DFT results

Li2CrO2F in P-3m1, neutral O interstitial, 24-atom cell / N12 (remark: not the ground state) / net spin magnetization integrated over the cell 12 μB / largest local magnetic moment (spin contribution) 2.744 μB